First-principles data

trirutile MgBi2O6, (100) surface plane, 9.7 Å slab
functional: LDA
electron affinity: 7.47 eV

FeB-type TiSi, (100) surface plane, 6.5 Å slab
functional: r2SCAN
electron affinity: 2.93 eV

N-phase NaNbO3, (11-20) surface plane, 5.5 Å slab
functional: PBE
electron affinity: 2.41 eV

Sb4AsTe4Br (space group Cm, monoclinic), 2D sheet, 1L
functional: PBE+D3(BJ)
remark: doubtful
electron affinity: 4.51 eV

SnSi3 (space group R3m, rhombohedral), (11-20) surface plane, hydrogen-terminated film, 8.1 Å thick
functional: LDA
electron affinity: 3.72 eV

orthorhombic tridymite (SiO2) (space group C222_1, orthorhombic), (110) surface plane, 13.2 Å slab
functional: HSE06@PBE
electron affinity: 4.35 eV
lab value: SiO2 (phase not stated): electron affinity 0.9 eV

ScHO2 (space group Cmc2_1, orthorhombic), 2D sheet, 1L
functional: vdW-DF-cx
electron affinity: 1.00 eV

zincblende GaAs, (110) surface plane, 8.2 Å slab
functional: WC
electron affinity: 3.85 eV
lab value: electron affinity 4.07 eV (single crystal, (110) face, photoelectric threshold minus gap)

WMoS4, In incorporated on the Mo sublattice (In_Mo) in a sheet, doped with 25% indium, biaxially strained in-plane by +1%
functional: PBE
electron affinity: 5.46 eV

C (space group Fd-3m), (111) surface, 12.3 Å film, hydrogen-capped
functional: r2SCAN
electron affinity: 0.43 eV

altaite (PbTe), (001) surface plane, 13.1 Å slab
functional: LDA
electron affinity: 3.90 eV
lab value: PbTe (cubic, Fm-3m): electron affinity 4.6 eV (298 K)

BiSb (space group R3m, rhombohedral), (11-20) surface plane, 8.9 Å slab
functional: PBEsol
electron affinity: 4.24 eV